Computed values

[r2SCAN+rVV10 with HSE06 band edges] Cd4BeSe5 (space group I-4), N_Se defect, site 8g at 0.09 0.82 0.78, in the growth that favours it most (remark: further charges may be stable): formation energy E_f of the defect with charge +1 for a Fermi level at the top of the valence band = 3.79 eV, formation energy E_f of the defect with charge -1 for a Fermi level at the top of the valence band = 4.06 eV
[r2SCAN with HSE06 band edges] CaB2C2 (space group I4/mcm), C_i defect: number of singly occupied orbitals in the +2 charge state = 0.00, number of singly occupied orbitals in the 0 charge state = 0.00, number of singly occupied orbitals in the -1 charge state = 1
[r2SCAN] BaZrO3 (space group I4/mcm), (110) surface, ending in BaO over ZrO2, from the bulk band edges: conduction band minimum below the vacuum level = 0.25 eV
[r2SCAN] Ca3Ga5 (100) surface (space group Cmcm), Ca3Ga5-terminated, with Ca3Ga5 beneath: directionally averaged tensile surface stress = 1.0 N/m
[r2SCAN] HfFeSi2 (001) surface (space group Immm), Si-terminated, with Si and 4 Fe beneath and, on the other side, Hf-terminated, with 2 Si beneath: mean surface excess energy per unit area = 1.93 J m-2, mean tensile surface stress averaged over in-plane directions = 2.0 N/m
[r2SCAN] Ba2ZnTeO6 (100) surface (space group Fm-3m), O-terminated, with 2 Ba beneath and, on the other side, ZnTeO4-terminated, with O beneath: mean surface excess energy per unit area = 1.22 J m-2, ESS − EV (filled surface states) = 0.66 eV, energy separation of unfilled surface states below the conduction-band bottom = 0.41 eV, mean tensile surface stress averaged over in-plane directions = 1.5 N/m
[r2SCAN] Ca8Al3 (1-10) surface (space group P-1), Ca-terminated, with Ca and Ca2Al2 beneath: work function φ = 3.12 eV
[r2SCAN] CaLaMgZn (101) surface (space group P4mm), Ca-terminated, with Zn beneath: work function φ = 2.87 eV
[r2SCAN] Ir2CuAl4 (space group R-3m): Ir–Al nearest-neighbor distance = 2.48 Å, Cu–Al nearest-neighbor distance = 2.61 Å
[HSE06] rutile tin(IV) oxide, V_Sn defect: no-phonon line energy for electron trapping by the defect in charge state +1 = 1.68 eV, reorganization energy for electron capture by the q = +1 defect = 1.26 eV, average phonon energy ⟨ħω⟩ for electron trapping at a defect of charge +1 = 49 meV, Huang–Rhys factor S (lower bound, electron capture, q = +1) = 25.6, classical barrier for electron capture by multiphonon emission at a center of charge +1 = 0.03 eV
[HSE06] strontium gallium sulfide (SrGa2S4) (space group Fddd), (010) surface plane, S-terminated, with 2 Sr beneath, from the bulk band edges: conduction band minimum below the vacuum level = 1.73 eV
[HSE06] CdZnTe2 (space group Cm), (11-1) surface, ending in CdZnTe2 over CdZnTe2, from the bulk band edges: IP = 5.69 eV
[DD-RSH-CAM] Na6MgS4 (space group P63mc), S vacancy, site 2b at 1/3 2/3 0.06 (remark: further charges may be stable): ε(+/2+) − Ev = 2.74 eV, Ec − ε(+/2+) = 2.12 eV, ε(0/+) − Ev = 3.45 eV, Ec − ε(0/+) = 1.40 eV
[r2SCAN with HSE06 band edges] Ga2Si2O7 (space group P21/c), interstitial Ga (remark: further charges may be stable): zero-phonon transition energy for hole capture by the q = +1 defect = 3.28 eV, lattice reorganization energy λ (h⁺ capture, initial q = +1) = 1.84 eV, mean phonon energy ħω for hole capture at q = +1 = 52 meV, classical barrier for nonradiative hole capture in charge state +1 = 0.28 eV, emission peak energy for radiative hole capture in charge state +1 = 1.44 eV, 300 K emission peak width (FWHM) for capture of a VBM hole by the +1 charge state = 0.84 eV
[r2SCAN+rVV10] C8H12CoN2O4S (100) surface (space group Pmc21), O-terminated, with CoSO2 beneath, from the bulk band edges: conduction band minimum below the vacuum level = 5.13 eV
[HSE06] Na2Cu2ZrS4 (space group C2/m), H_i defect: ε(0/+) − Ev = 0.72 eV, Ec − ε(0/+) = 0.01 eV
[r2SCAN] Co2FeAl (space group Fm-3m), dilute Nb solute (remark: it replaces Fe): solution energy at the solubility limit = 0.52 eV, volume change ΔV = 8.0 Å³ per solute atom, impurity moment μ_imp = -0.3 μB
[r2SCAN+rVV10] ordered LaSe0.75S0.25 (110) surface (space group Cmmm), terminated by half a layer of Se, with 2 La beneath: outward shift δz of outer Se atoms with respect to mid-slab = -0.11 Å
[r2SCAN+rVV10 with HSE06 band edges] GST-124 (GeSb2Te4) (space group R3m), Pm_Sb defect, site 3a at 0 0 0.57, in the growth that favours it most: formation energy E_f of the defect with charge 0 for a Fermi level at the top of the valence band = 0.95 eV, formation energy E_f of the defect with charge -2 for a Fermi level at the top of the valence band = 1.77 eV
[r2SCAN+U] FeAuF6 (11-20) surface (space group R-3), F-terminated, with F and F beneath: E_surf = 0.29 J m-2
[r2SCAN] NiHg4 (211) surface (space group Im-3m), terminated by 2 Hg, with NiHg2 beneath and, on the other side, NiHg2-terminated, with 2 Hg beneath: mean surface excess energy per unit area = 0.77 J m-2, mean tensile surface stress averaged over in-plane directions = 0.5 N/m
[r2SCAN] β-trisilicon tetranitride, V_Si-V_N (remark: v_N–v_Si(-4) may not be converged; at or just beyond a band edge in HSE06): ε(4-/3-) − Ev = 5.42 eV
[r2SCAN with HSE06 band edges] ordered AgGa0.5Al0.5S2 (space group I-4), F_S defect (remark: further charges may be stable): ε(-/+) − Ev = 1.75 eV, Ec − ε(-/+) = 0.96 eV
[r2SCAN] SrNi2Ge2 (space group I4/mmm), (001) surface, ending in Ge over 2 Ni: work function φ = 4.67 eV
[r2SCAN with HSE06 band edges] Cu2Ga2SeS3 (space group C2), Dy on Cu's site, in the growth that favours it most (remark: further charges may be stable): formation energy E_f of the defect with charge +2 for a Fermi level at the top of the valence band = 0.83 eV, formation energy E_f of the defect with charge +1 for a Fermi level at the top of the valence band = 2.21 eV, formation energy E_f of the defect with charge 0 for a Fermi level at the top of the valence band = 3.50 eV
[r2SCAN] LaRuSi (001) surface (space group P4/nmm), La-terminated, with Si beneath: work function φ = 2.32 eV
[r2SCAN+U] In2V2O7 (space group Cm), (110) surface, ending in O over O and V, from the bulk band edges: conduction band minimum below the vacuum level = 5.95 eV
[r2SCAN] BaPtTaO6 (11-22) surface (space group P312), O-terminated, with 2 O beneath: outward shift δz of outer O atoms with respect to mid-slab = -0.34 Å
[HSE06] Rb5LiO2Te (space group P4/mmm), V_O defect (remark: further charges may be stable): ε(+/2+) − Ev = 0.06 eV, Ec − ε(+/2+) = 1.90 eV, ε(0/+) − Ev = 1.35 eV, Ec − ε(0/+) = 0.61 eV
[r2SCAN] UCoGa (11-21) surface (space group P-62m), CoGa-terminated, with U beneath: work function φ = 3.77 eV
[r2SCAN with HSE06 band edges] chalcopyrite CuBSe2, Co_Cu defect: no-phonon line energy for electron trapping by the defect in charge state +1 = 1.82 eV, reorganization energy for electron capture by the q = +1 defect = 0.18 eV, average phonon energy ⟨ħω⟩ for electron trapping at a defect of charge +1 = 33 meV, Huang–Rhys factor S (lower bound, electron capture, q = +1) = 5.5, classical barrier for electron capture by multiphonon emission at a center of charge +1 = 3.68 eV, vertical emission energy for radiative electron capture by the +1 state = 1.64 eV
[HSE06] C24H32CuN4O6 (011) surface (space group P-1), terminated by 2 H (out of C2H3), with O, H (out of 3 H), 2 H (out of 3 H), 2 H, C, N, C2H (out of C2H3) and 2 C beneath, from the bulk band edges: conduction band minimum below the vacuum level = 1.68 eV